CdMgO4Zn2 (I-42m), point defect Va(Cd)^{0}, supercell of 32 atoms
functional: vdW-DF-cx+U
net spin magnetic moment per cell: 2 Bohr magnetons
maximum site-projected spin moment: 0.396 Bohr magnetons

Sr3Ga3Si2SbO14 (P321), Cd substituting for Ga, 11.1% Cd
functional: r²SCAN+D4
net spin magnetic moment per cell: 1 Bohr magnetons
maximum site-projected spin moment: 0.218 Bohr magnetons